| compound | symmetry | case | method | magnetic moment [μB per atom] |
|---|---|---|---|---|
| L12 Fe3Ga | Pm-3m | -0.75% uniaxial strain along [111] | r²SCAN+rVV10 | 1.80 |
| PrAuAl3 | I4mm, no. 107 | - | TM | 0.44 |